Simulation summary

[r2SCAN+rVV10] C24H34CoN2O10 (P-1): me* (2° from [011]) = 10 m_0
[r2SCAN meta-GGA] Pt4GaSi3 (Pm): mean Bader effective charge QB of Pt = -1.09 e, mean Bader effective charge QB of Ga = 0.79 e, mean Bader effective charge QB of Si = 1.19 e
[r2SCAN meta-GGA] Cu3Mo2O10 (P2_1/c): B/G = 1.39, longitudinal speed of sound = 4.03 km s⁻¹, shear wave velocity = 2.45 km s⁻¹, vm = 2.70 km s⁻¹, Debye temp. = 336 K, minimum lattice thermal conductivity = 0.86 W m-1 K-1
[r2SCAN meta-GGA] Pt2GaSi2 (P63/mmc): maximum ρλ over the transport axes = 24.5 ×10⁻¹⁶ Ω m²